Computed values

[rev-vdW-DF2] Ru(0001), with a quarter layer of O in hcp hollows (2×2), band of the symmetric W-F stretch of F bonded to W (one mode per cell) at the reacting site after the step WF6 → WF5* + F*, 1.0 nm² cell (remark: such values missed their lab check in r2SCAN+rVV10; the product may have lower forms): harmonic normal-mode frequency = 702 1/cm